Calculated properties

a-SiO2/largely crystalline HfO2 with a layer of (Ce,Sr)O_x, Ce:Sr = 75:25; r2SCAN with HSE06's opening (remark: a learned potential made the glass); theoretical slab energy gap (E_c − E_v): 2.720 eV
a-SiO2/largely crystalline HfO2 with a mixed BeO_x–HoO_x layer (50% Be, 50% Ho, dose 10.9×10¹⁴ cations/cm²); r2SCAN with HSE06's opening (remark: a learned potential made the glass; this method failed its lab check; 4f levels left out); theoretical slab energy gap (E_c − E_v): 5.002 eV